Calculated properties

HSE06-D3(BJ)//r2SCAN+rVV10 gives the etch step (*Ge)(*Si)(*SiH)GeH + H2O2(g) → (*Ge)(*Si)GeH(OH) + *SiH(OH) (H2O2 breaking the Ge-Si dimer bond) on Si0.5Ge0.5(100)-(2×1), with one H on each dimer atom (at the Ge that starts bonded to H at 1.54, Si at 2.40, Si at 2.46 and Ge at 2.44 Å, whose 2.46 Å bond breaks, 1.22 nm² cell) (remark: not checked against measurements; one random arrangement of the alloy) a ΔE (separated reactants → product) of -4.55 eV. RPBE//rev-vdW-DF2 predicts that SiF2N(CH3)2* → N(CH3)2* + SiF2* on the Mo/Si-terminated tetragonal MoSi2(110) surface (remark: not checked against measurements) has a reaction energy for separately adsorbed reactants and products of 0.47 eV.